Crystal & Symmetry & Theory & Hole mass (harmonic mean over directions) [m_e] \\
\hline
Pb2ZrSnSe6 & Cm & PBEsol & 0.800 \\